When BaScCuSe3 (P2_1/m) is calculated with HSE06, the theoretical widest gap near the Fermi level is 1.320 eV and the theoretical gap between filled and empty levels is 1.320 eV.
When Sr3AsClBr2 (P4/mmm) is calculated with PBEsol, the theoretical widest gap near the Fermi level is 1.403 eV and the theoretical gap between filled and empty levels is 1.403 eV.